| Compound | Symmetry | Case | Theory | Remark | Result |
|---|---|---|---|---|---|
| one Y atom on free-standing monolayer 1H-WS2 with O in place of one S of the upper face | - | - | RPBE on r2SCAN+rVV10 geometries | the same calculation in r2SCAN+rVV10 missed its lab check | Eb at the lowest-energy site, relative to the free atom (positive = bound) 2.25 eV; relative energy of the permeation transition state (reference: isolated atom) 3.94 eV; energy at the most stable site relative to an adatom on the pristine sheet -1.01 eV; transition-state energy for passing through the sheet, relative to an adatom on the pristine sheet 5.17 eV |
| gaseous NiCl2(PH3) | - | name: dichloro(phosphine)nickel | binary-encounter-Bethe (BEB) theory on G0W0 levels//ωB97X-D3(BJ) | not checked against measurements | total electron ionization cross section at 70 eV 14.3 Å²; total electron ionization cross section at 100 eV 14.1 Å²; total electron ionization cross section at 200 eV 11.6 Å²; total electron ionization cross section at 500 eV 7.13 Å²; total electron ionization cross section at 1000 eV 4.43 Å² |
| monoclinic HfO2 | P21/c | S on O's site next to Si on Hf's site, charge +1, spin 1/2, on the O site with 4 Hf at a mean 2.20 Å, about C1 symmetry, nucleus: O with 1 Si at 1.76 Å and 2 Hf at 2.12 to 2.19 Å, 2.62 Å from the atom with the most spin | DD-PBE0 on HSE06 geometries | this charge is never the stable one | ¹⁷O hyperfine coupling (Axx + Ayy + Azz)/3 -4.22 MHz; ¹⁷O dipolar hyperfine coupling T (A∥ = a_iso + 2T) -2.53 MHz; oxygen-17 quadrupole coupling constant (QCC) -3.71 MHz; ∫(ρ↑ − ρ↓) dV over the atom's Voronoi cell 0.015 electrons |
| wurtzite GaN | - | gallium-site iridium (IrGa), charge 0, spin 1, about Cs symmetry, nucleus: Ir with 4 N at 2.02 to 2.13 Å, part of the defect and with the most spin | DFT-HSE06 | - | ∫(ρ↑ − ρ↓) dV over the atom's Voronoi cell 1.246 electrons; spin-up minus spin-down s occupation in the atom's PAW sphere 0.062 electrons; Np↑ − Np↓ in the atom's PAW sphere 0.032 electrons; d-orbital spin population in the atom's PAW sphere 1.050 electrons; f component of the site's PAW-sphere spin magnetisation 0.001 electrons |
| β-Si₃N₄(0001) covered with NH₂ (6.0 nm⁻²) and NH (6.0 nm⁻²) | - | band of the N-H stretch of hydrogen-bonded NH bonded to two Si (one mode per cell) at the reacting site after the step Ru(dmbd)(CO)3 → Ru(dmbd)(CO)2* + CO (dmbd = 2,3-dimethylbutadiene), simulation cell of 1.5 nm² | r2SCAN+rVV10 | the product may have lower forms | mean length of the bonds involved in the stretch 1.012 Å; bond-projected interatomic force constant in Cartesian coordinates 41.1 eV/Å²; H···N hydrogen-bond length 2.20 Å |
| zinc-blende BP | - | boron-site silver (AgB) | r2SCAN with HSE06 band edges | a further charge may be stable | highest stable charge state 1 e; lowest stable net charge -1 e |
| reaction CH₂CH* → CH₂* + CH* on Mo/Si-terminated tetragonal MoSi₂(110) | - | - | optB88-vdW//rev-vdW-DF2 | not checked against measurements | surface reaction energy ΔE, each adsorbate in its own cell -0.64 eV |
| amorphous oxide of Ga and Zn in the atomic ratio 5:1 | - | Ga atom (with a share of the trapped electrons; neighbours O at 1.84, 1.93 and 2.10 Å; nearest metal Ga at 2.49 Å; 1.67 Å from the defect) at an O vacancy (charge 0; the missing O was bonded to 3 Ga; nearest metals Ga at 1.2 Å, Ga at 1.7 Å, Ga at 2.6 Å, Ga at 3.1 Å and Ga at 3.1 Å) | r2SCAN ΔSCF | not checked against measurements; a learned potential made the glass; includes a lasting rearrangement of the glass | XPS chemical shift ΔEb of the Ga 2p level relative to its mean in the defect-free film -0.22 eV |
| amorphous indium gallium zinc oxide with an atomic ratio of In:Ga:Zn = 1:3:6 | - | H atom (neighbours In at 1.78 Å (which has 4 O); nearest O at 2.46 and 2.57 Å) at an O vacancy holding one H (charge -1; as H on metal; the missing O was bonded to 1 In, 1 Ga and 2 Zn; nearest metals Zn at 1.5 Å, Ga at 1.7 Å, Zn at 2.0 Å, In at 2.6 Å and Ga at 3.5 Å) | LAK on r2SCAN geometries | such values missed their lab check, which had only other elements; a learned potential made the glass; metals trap two of the electrons, and in HSE06 such forms are almost never as stable as charge +1 | ²H quadrupole coupling constant C_Q 0.056 MHz; asymmetry parameter η of the electric field gradient tensor 0.20 |
| reaction MoO2(acac)2* → MoO2(CH3C(O)CHC(CH2)O)(acac)* + H* on Mo(321) | - | acac: acetylacetonate | harmonic transition-state theory on optB88-vdW//rev-vdW-DF2 | the same calculation in rev-vdW-DF2 missed its lab check on barriers; the barrier may be far too high, as the path may not begin at the reactant's lowest pose | log10(k1/s⁻¹), forward step, T = 200 °C 7.3; log10(k1/s⁻¹), forward step, T = 300 °C 8.4; log10(k1/s⁻¹), forward step, T = 400 °C 9.1 |
| TiSi₂ | #63 | freestanding nanowire (growth direction [001], diameter 0.95 nm), periodic Ti₆Si₁₂ cell of 18 atoms, current parallel to the wire, at 300 K | PBEsol on rescaled r2SCAN geometries | not checked against measurements; its moments gain little, and may vanish with more k-points | ballistic-limit conductance (chemical potential shift Δμ = -0.2 eV) 5.92 G₀; ballistic-limit conductance (chemical potential shift Δμ = -0.1 eV) 5.50 G₀; ballistic-limit conductance (chemical potential shift Δμ = +0.1 eV) 2.41 G₀; ballistic-limit conductance (chemical potential shift Δμ = +0.2 eV) 4.34 G₀ |
| Al₂SiO₅ in non-crystalline form | - | reaction Si-O + H2 → Si-H + H-O of one molecule with one Si-O bond, attack on Si bonded to 4 O, cleaving one typical 1.61 Å bond to O that bridges 2 Si at 144° | transition-state theory on r2SCAN+rVV10 | not checked against measurements; a learned potential made the glass; other bonds change too; the search is unsure in glasses with a metal; no tunnelling or back reaction | log₁₀ k (k in s⁻¹, from the reactant complex, 400 °C) -9.3; log10 of the number of reactions per bond per second at 400 °C when equilibrated with the gas at 1 bar -13.8; log₁₀ k (k in s⁻¹, from the reactant complex, 900 °C) -0.5; log10 of the number of reactions per bond per second at 900 °C when equilibrated with the gas at 1 bar -5.1 |
| α-cristobalite SiO2(101) with 4.9 single silanols per nm² | - | band of the O-H stretch of weakly hydrogen-bonded OH bonded to Si (the lower in wavenumber of 2 such; 2 modes per cell) at the reacting site before the step O-SiMe3* + Sn(NMe2)4 → O-Sn(NMe2)3* + SiMe3(NMe2) (earlier: SiMe3(NMe2) binds at O-H and loses NMe2 as HNMe2), 1.6 nm² cell | rev-vdW-DF2 | not checked against measurements | out-of-plane IR intensity per cell 28 km/mol |
| single Ag atom adsorbed on W(110) at a biaxial strain of −3% | - | - | r2SCAN+rVV10 | this method missed its lab check on metal adatoms | energy change on adsorbing an isolated atom on the surface (negative if bound) -3.117 eV |
| rearranged form of amorphous Al2O3 with F, after replacing 3.6 O per nm² by 2 F each | - | reaction O(surface) + 2 HF(g) → 2 F(surface) + H2O(g), 1.11 nm² cell | RPBE//r2SCAN+rVV10 | not checked against measurements; a rebuilt layer, which a real surface needn't reach; one patch of a glass that a learned potential made | mean energy of reaction for building up this coverage from zero -0.93 eV; ΔEr averaged over the coverage interval starting at 2.7 nm⁻² and ending at this coverage -0.16 eV |
| HfZrO4 | Pc | F on O's site next to La on Hf's site, polar orthorhombic phase, Hf and Zr in alternate (001) planes, charge -1, spin 1/2, on the O site with 1 Hf and 2 Zr at a mean 2.11 Å, about C1 symmetry, nucleus: Zr with 6 O at 2.10 to 2.40 Å and 1 F at 2.16 Å, with the most spin | PBEsol on HSE06 geometries | not checked against measurements | quadrupole interaction constant eQV_zz/h for zirconium-91 24.1 MHz |